Simulation summary

r²SCAN predicts that a crystalline WZr electrode on amorphous ZrO2, interfacial oxygen 7 nm⁻² (remark: a learned potential made the glass) has a separated-electrode WF of 4.081 eV and an unrelaxed work of adhesion of 3.205 J/m^2.
r²SCAN predicts that a largely disordered RuSc electrode on amorphous ZrO2 (remark: a learned potential made the glass) has a separated-electrode WF of 3.298 eV and an unrelaxed work of adhesion of 4.960 J/m^2.
r²SCAN predicts that a crystalline Ir3Pt electrode on amorphous HfSiO4, interfacial oxygen 4.5 nm⁻² (remark: a learned potential made the glass) has a separated-electrode WF of 6.060 eV and an unrelaxed work of adhesion of 0.819 J/m^2.
r²SCAN predicts that an Au electrode on amorphous ZrO2 (remark: a learned potential made the glass) has a separated-electrode WF of 5.140 eV and an unrelaxed work of adhesion of 0.396 J/m^2.
r²SCAN gives a largely disordered PdSc electrode on amorphous HfSiO4 (remark: a learned potential made the glass) a separated-electrode WF of 3.089 eV and an unrelaxed work of adhesion of 2.872 J/m^2.
r²SCAN predicts that a Nb3Al electrode on amorphous ZrO2 (remark: a learned potential made the glass) has a separated-electrode WF of 3.920 eV and an unrelaxed work of adhesion of 2.711 J/m^2.
r²SCAN gives largely disordered BaRe on amorphous HfO2 with 4.5 O/nm² between them (remark: a learned potential made the glass) a separated-electrode WF of 2.582 eV.
r²SCAN gives a largely disordered AlPb electrode on amorphous Al2O3, interfacial oxygen 4.5 nm⁻² (remark: a learned potential made the glass) a separated-electrode WF of 4.783 eV.
r²SCAN predicts that a crystalline W3Zr electrode on amorphous Al2O3, interfacial oxygen 2 nm⁻² (remark: a learned potential made the glass) has a separated-electrode WF of 4.452 eV and an unrelaxed work of adhesion of 3.187 J/m^2.
r²SCAN gives crystalline Hf3TiN4 on amorphous Al2O3 with 2 O/nm² between them (remark: a learned potential made the glass) a separated-electrode WF of 4.785 eV and an unrelaxed work of adhesion of 3.863 J/m^2.
r²SCAN gives an OsW electrode on amorphous ZrO2 (remark: a learned potential made the glass) a separated-electrode WF of 4.560 eV and an unrelaxed work of adhesion of 2.840 J/m^2.
r²SCAN gives crystalline Y on amorphous HfO2 with 7 O/nm² between them (remark: a learned potential made the glass) a separated-electrode WF of 3.247 eV and an unrelaxed work of adhesion of 3.955 J/m^2.
r²SCAN predicts that a Ti3Mg electrode on amorphous ZrO2 (remark: a learned potential made the glass) has a separated-electrode WF of 3.546 eV and an unrelaxed work of adhesion of 3.706 J/m^2.
r²SCAN gives a crystalline Zr3Tl electrode on amorphous HfO2, interfacial oxygen 2 nm⁻² (remark: a learned potential made the glass) a separated-electrode WF of 3.744 eV and an unrelaxed work of adhesion of 3.604 J/m^2.
r²SCAN predicts that a crystalline TaYN2 electrode on amorphous ZrO2, interfacial oxygen 7 nm⁻² (remark: a learned potential made the glass) has a separated-electrode WF of 4.028 eV.
r²SCAN gives a largely disordered Mg3Ti electrode on amorphous HfSiO4, interfacial oxygen 4.5 nm⁻² (remark: a learned potential made the glass) a separated-electrode WF of 3.586 eV.
r²SCAN gives a Pb3Cu electrode on amorphous Al2O3 (remark: a learned potential made the glass) a separated-electrode WF of 3.845 eV and an unrelaxed work of adhesion of 0.201 J/m^2.
r²SCAN gives a Ga electrode on amorphous ZrO2 (remark: a learned potential made the glass) a separated-electrode WF of 4.180 eV and an unrelaxed work of adhesion of 0.840 J/m^2.
r²SCAN gives crystalline Ni3Ta on amorphous ZrO2 (remark: a learned potential made the glass) a separated-electrode WF of 4.414 eV and an unrelaxed work of adhesion of 2.969 J/m^2.
r²SCAN predicts that a largely disordered CdTi electrode on amorphous HfO2, interfacial oxygen 4.5 nm⁻² (remark: a learned potential made the glass) has a separated-electrode WF of 3.980 eV.
r²SCAN predicts that an Y3Ba electrode on amorphous ZrO2 (remark: a learned potential made the glass) has a separated-electrode WF of 2.790 eV.
r²SCAN predicts that a Ti3Sb electrode on amorphous ZrO2 (remark: a learned potential made the glass) has a separated-electrode WF of 3.469 eV and an unrelaxed work of adhesion of 2.588 J/m^2.
r²SCAN predicts that a crystalline MoTiC2 electrode on amorphous Al2O3 (remark: a learned potential made the glass) has a separated-electrode WF of 3.911 eV and an unrelaxed work of adhesion of 0.943 J/m^2.
r²SCAN predicts that a largely disordered Ba3Al electrode on amorphous HfO2, interfacial oxygen 4.5 nm⁻² (remark: a learned potential made the glass) has a separated-electrode WF of 2.624 eV.